{"formula": "Cd2Hg2SeTe3", "sg": "No. 160", "case": "(11-20) face, thickness t = 9.3 Å", "xc": "r²SCAN", "valence band maximum below the vacuum level [eV]": 5.4}